CuAu5Al4 in Immm, no. 71
functional: DFT (r2SCAN)
unscreened free-electron (Drude) plasma energy: 6.67 eV
minimum unscreened plasma energy over polarizations: 5.73 eV
ħω of the lowest plasmon: 13.03 eV
plasmonic FOM (−Re ε/Im ε) at 633 nm: 0.44
percentage of solar radiation absorbed by an opaque slab: 29 %
VLT (10 nm film): 22 %

ordered W0.5Mo0.5 in Imma, no. 74
functional: DFT (r2SCAN)
unscreened free-electron (Drude) plasma energy: 7.69 eV
minimum unscreened plasma energy over polarizations: 7.57 eV
ħω of the lowest plasmon: 10.77 eV
percentage of solar radiation absorbed by an opaque slab: 36 %
VLT (10 nm film): 16 %
spectral width of the hyperbolic regime: 0.00 eV

CaZn6Ga6 in Immm, no. 71
functional: DFT (r2SCAN)
unscreened free-electron (Drude) plasma energy: 6.28 eV
minimum unscreened plasma energy over polarizations: 5.94 eV
ħω of the lowest plasmon: 13.21 eV
plasmonic FOM (−Re ε/Im ε) at 633 nm: 0.96
percentage of solar radiation absorbed by an opaque slab: 19 %
VLT (10 nm film): 10 %

TiPt in Cmcm, no. 63
functional: DFT (r2SCAN)
unscreened free-electron (Drude) plasma energy: 3.07 eV
minimum unscreened plasma energy over polarizations: 1.76 eV
ħω of the lowest plasmon: 11.16 eV
percentage of solar radiation absorbed by an opaque slab: 43 %
VLT (10 nm film): 22 %
spectral width of the hyperbolic regime: 0.00 eV